Calculated properties

According to vdW-DF-cx, GaVCSn (space group P3m1) has an electronic DOS in a window of about ±0.2 eV centered on the Fermi energy of 0.623 states/eV per atom, an average Fermi velocity of 2.567 10⁵ m/s, a degree of spin polarisation around EF of 10.88 % and a highest spin magnetic moment among all atomic sites of 0.199 μ_B.

According to WC, HfTi2PbO6 (space group P4/mmm) has an electronic DOS in a window of about ±0.2 eV centered on the Fermi energy of 0.291 states/eV per atom.

At the LDA level, CoRu3 (space group Pmm2) (keeping the Ru3Ir lattice) shows an electronic DOS in a window of about ±0.2 eV centered on the Fermi energy of 1.151 states/eV per atom, a degree of spin polarisation around EF of 2.45 % and a highest spin magnetic moment among all atomic sites of 0.258 μ_B.

At the RPBE level, LaAu3GaAl (space group P2/m) shows an electronic DOS in a window of about ±0.2 eV centered on the Fermi energy of 0.452 states/eV per atom.

At the PBE level, YHF (space group F-43m) (at a pressure of 12 GPa) shows an electronic DOS in a window of about ±0.2 eV centered on the Fermi energy of 0.379 states/eV per atom and an average Fermi velocity of 4.657 10⁵ m/s.

At the r2SCAN level, IrRuPd2Ge2 (space group P-6m2) shows an electronic DOS in a window of about ±0.2 eV centered on the Fermi energy of 0.685 states/eV per atom.

According to PBEsol, CuCoTi2 (space group P4/mmm) has an electronic DOS in a window of about ±0.2 eV centered on the Fermi energy of 1.266 states/eV per atom and a degree of spin polarisation around EF of 0.56 %.

According to LDA+SOC, rhombohedral Sb (space group R-3m) (-0.5% biaxial strain in the (0001) plane) (remark: doubtful) has an electronic DOS in a window of about ±0.2 eV centered on the Fermi energy of 0.074 states/eV per atom.

At the rev-vdW-DF2 level, HfSi4CGe4 (space group R3m) (at a pressure of 7.5 GPa) shows an electronic DOS in a window of about ±0.2 eV centered on the Fermi energy of 0.490 states/eV per atom.

At the rSCAN level, Sn2NS (space group P4/mmm) shows an electronic DOS in a window of about ±0.2 eV centered on the Fermi energy of 0.569 states/eV per atom.

At the PBEsol level, MoTi4N5 (space group R-3m) (+2% isotropic strain within the (0001) plane) shows an electronic DOS in a window of about ±0.2 eV centered on the Fermi energy of 0.480 states/eV per atom.

According to WC, δ-tungsten mononitride (space group P-6m2) (+3% isotropic strain within the (0001) plane) has an electronic DOS in a window of about ±0.2 eV centered on the Fermi energy of 0.510 states/eV per atom, an average Fermi velocity of 6.885 10⁵ m/s, a strain energy of 33.23 meV per atom and a mean in-plane stress (negative in compression) of 17.19 GPa.